* diamond cubic silicon, C on a lattice site next to Au on a lattice site (CSi–AuSi), charge 0, spin 1/2, about Cs symmetry, nucleus: Au with 1 C at 2.23 Å and 3 Si at 2.47 to 2.52 Å, part of the defect, 2.52 Å from the atom with the most spin: r2SCAN on HSE06 geometries (remark: transition-metal guests' couplings missed their lab check; the orbital term is left out, and may be large) isotropic hyperfine parameter a for ¹⁹⁷Au -47.4 MHz, gold-197 anisotropic hf parameter b (A∥ = a + 2b) 15.6 MHz
* beta-silicon nitride, substitutional Au impurity at the Si site (AuSi), charge 0, spin 1/2, about C1 symmetry, nucleus: Au with 4 N at 1.95 to 2.14 Å, part of the defect, 2.14 Å from the atom with the most spin: PBEsol on HSE06 geometries (remark: transition-metal guests' couplings missed their lab check; the ground state is unsure; the orbital term is left out, and may be large) isotropic hyperfine parameter a for ¹⁹⁷Au -57.8 MHz, gold-197 anisotropic hf parameter b (A∥ = a + 2b) 14.7 MHz